DFT results

When Ba2MnTaO6 in C2/c is calculated with r2SCAN+U, the electrons per atom (filled shells, O 2p) is 5.1 and the band centre from the valence band top (filled shells, O 2p) is -2.82 eV. We ran r²SCAN on Mn2Co4Sn2C in I4/mmm and found that its electrons per atom (filled shells, Mn 3d) is 5.7, its band centre from the Fermi level (filled shells, Mn 3d) is -2.51 eV, its electrons per atom (filled shells, Co 3d) is 7.9, its band centre from the Fermi level (filled shells, Co 3d) is -1.92 eV, its electrons per atom (filled shells, Sn 5s) is 1.4 and its band centre from the Fermi level (filled shells, Sn 5s) is -8.58 eV. We ran r²SCAN on LaY2InC in P4/mmm and found that its electrons per atom (filled shells, In 5p) is 2.6, its band centre from the Fermi level (filled shells, In 5p) is -1.04 eV, its electrons per atom (filled shells, C 2p) is 3.3 and its band centre from the Fermi level (filled shells, C 2p) is -1.86 eV. When SrAgSb2 in P4/nmm is calculated with r2SCAN+rVV10, the electrons per atom (filled shells, Ag 4d) is 9.8, the band centre from the Fermi level (filled shells, Ag 4d) is -4.75 eV, the electrons per atom (filled shells, Sb 5s) is 1.8, the band centre from the Fermi level (filled shells, Sb 5s) is -8.95 eV, the electrons per atom (filled shells, Sb 5p) is 3.9 and the band centre from the Fermi level (filled shells, Sb 5p) is -2.13 eV. When Y4AuC2S in P-6m2 is calculated with r²SCAN, the electrons per atom (filled shells, Y 4d) is 1.9, the electrons per atom (filled shells, Au 5d) is 9.6, the band centre from the Fermi level (filled shells, Au 5d) is -5.12 eV, the electrons per atom (filled shells, C 2p) is 3.4, the band centre from the Fermi level (filled shells, C 2p) is -1.80 eV and the electrons per atom (filled shells, S 3p) is 4.7. When BaAuGe in P63/mmc is calculated with r²SCAN, the electrons per atom (filled shells, Ba 5p) is 6.0, the band centre from the Fermi level (filled shells, Ba 5p) is -13.48 eV, the electrons per atom (filled shells, Au 5d) is 9.7, the band centre from the Fermi level (filled shells, Au 5d) is -4.60 eV, the electrons per atom (filled shells, Ge 4s) is 1.7 and the band centre from the Fermi level (filled shells, Ge 4s) is -8.00 eV. When Pd6PtBi2 in C2/m is calculated with r²SCAN, the electrons per atom (filled shells, Pd 4d) is 9.4, the band centre from the Fermi level (filled shells, Pd 4d) is -2.54 eV, the electrons per atom (filled shells, Pt 5d) is 9.2, the band centre from the Fermi level (filled shells, Pt 5d) is -2.54 eV, the electrons per atom (filled shells, Bi 6s) is 1.7 and the band centre from the Fermi level (filled shells, Bi 6s) is -11.13 eV. We ran r²SCAN on BaCa2Ge4 in Immm and found that its electrons per atom (filled shells, Ba 5p) is 6.0, its band centre from the Fermi level (filled shells, Ba 5p) is -13.77 eV, its electrons per atom (filled shells, Ge 4s) is 1.5, its band centre from the Fermi level (filled shells, Ge 4s) is -8.54 eV, its electrons per atom (filled shells, Ge 4p) is 3.4 and its band centre from the Fermi level (filled shells, Ge 4p) is -2.66 eV. We ran r2SCAN+U on LiMnCrO4 in Imma and found that its electrons per atom (filled shells, Mn 3d) is 4.8, its band centre from the valence band top (filled shells, Mn 3d) is -4.70 eV, its electrons per atom (filled shells, Cr 3d) is 4.1, its band centre from the valence band top (filled shells, Cr 3d) is -2.14 eV, its electrons per atom (filled shells, O 2p) is 5.0 and its band centre from the valence band top (filled shells, O 2p) is -3.62 eV. We ran r²SCAN on La2PdGa7 in P4mm and found that its electrons per atom (filled shells, Ga 4s) is 1.0, its band centre from the Fermi level (filled shells, Ga 4s) is -6.68 eV, its electrons per atom (filled shells, Ga 4p) is 2.0 and its band centre from the Fermi level (filled shells, Ga 4p) is -3.46 eV. When ZnGa4Al in C2/c is calculated with r²SCAN, the electrons per atom (filled shells, Zn 3d) is 9.9, the band centre from the Fermi level (filled shells, Zn 3d) is -7.82 eV, the electrons per atom (filled shells, Ga 4s) is 1.2, the band centre from the Fermi level (filled shells, Ga 4s) is -5.74 eV, the electrons per atom (filled shells, Ga 4p) is 2.0 and the band centre from the Fermi level (filled shells, Ga 4p) is -4.18 eV. When PtAu3Sn6 in P21/c is calculated with r²SCAN, the electrons per atom (filled shells, Sn 5p) is 2.5 and the band centre from the Fermi level (filled shells, Sn 5p) is -3.35 eV.